Computed values

Calculations on Au2Ag7InSn2 (space group Amm2) with r²SCAN (remark: doubtful: it includes the strain energy of another functional's geometry) yield a mixing energy relative to Au2Ag7Sn3 and Au2Ag7In3 in the Amm2 structure of 5.125 meV/atom.